Crystal; Symmetry; Method; Result
SrPd3In3; P63/m; r2SCAN; "average Bader charge of Sr 1.41 e; average Bader charge of Pd -0.82 e; average Bader charge of In 0.35 e"
Nb2MoIn; P4/mmm; r2SCAN; mean imaginary part of the interband dielectric function from 800 to 2500 nm 34
Ba4Ag; Fdd2; r2SCAN; "average Bader charge of Ba 0.43 e; average Bader charge of Ag -1.73 e"
In2Te2Se; Cc; r²SCAN+rVV10; "mean Bader atomic volume of indium 23.5 Å^3; mean Bader atomic volume of tellurium 42.3 Å^3; mean Bader atomic volume of selenium 38.3 Å^3"
Eu3BeO5; Pnma; r2SCAN; "optical absorption per unit volume of a small spherical particle in water between 400 and 700 nm 1.5 μm²/μm³; optical absorption per unit volume of a small spherical particle in water between 700 and 1350 nm 1.1 μm²/μm³"
Y2AuGe2; P4/mbm; r2SCAN; ρλ along the worst axis 20.1 ×10⁻¹⁶ Ω m²
Ni6Pt2Sb; P-1; r2SCAN; "number of 3d electrons per nickel atom in filled states 8.9; occupied Ni 3d band centre relative to EF -1.95 eV; number of 5d electrons per platinum atom in filled states 9.0; occupied Pt 5d band centre relative to EF -3.94 eV; number of 5s electrons per antimony atom in filled states 1.6; occupied Sb 5s band centre relative to EF -11.24 eV"
Ba10Sr6Ca; P-31m; r2SCAN; calculated VBM–CBM gap 0.00 eV
SrAg8Al4; I4/mmm; r2SCAN; enthalpy of formation -0.18 eV/atom
ZrTa3N6; P21/m; r2SCAN; "interband part of Im ε(ω) at a photon energy of 0.5 eV 19; interband part of Im ε(ω) at a photon energy of 0.75 eV 12; interband part of Im ε(ω) at a photon energy of 1 eV 8.2; interband part of Im ε(ω) at a photon energy of 1.25 eV 7.5; interband part of Im ε(ω) at a photon energy of 1.5 eV 5.9; interband part of Im ε(ω) at a photon energy of 2 eV 3.9"
ordered K2MgSn0.5Ge0.5; Amm2; HSE06; "calculated smallest valence-to-conduction band separation at the same k-point 0.66 eV; calculated band gap with SOC 0.33 eV; calculated direct band gap with SOC 0.63 eV"
Mg3RuPt12; P4/mmm; r2SCAN; maximum spin moment within an atomic sphere 1.94 Bohr magnetons